compound & space group & case & functional & ΔHf [eV atom⁻¹] \\
\hline
Ga5Pr & Immm & spin-paired calculation & r²SCAN & -0.3 \\
Li2MoP2O8 & P-3 & - & r2SCAN+U & -2.4 \\
MnMgTe2 & I-42d & - & r²SCAN & -0.8 \\
In2MgSe2S2 & R-3m & - & r2SCAN+rVV10 & -1.0 \\
RuIrO4 & Cmmm & - & r²SCAN & -1.1 \\
β-Y2Si2O7 & C2/m & - & r²SCAN & -3.5 \\
Au5Ag3 & Cmmm & - & r²SCAN & -0.1 \\
MgCa2SrSi2O8 & P-3 & - & r²SCAN & -3.3 \\
Ge5Te6 & R-3m & - & r²SCAN & 0.0 \\
BaK2Sb2O7 & I4/mmm & - & r²SCAN & -2.0 \\
perovskite HfCdO3 & - & - & r²SCAN & -2.8 \\
Mg4TeSe2S & P-4m2 & - & r²SCAN & -1.4 \\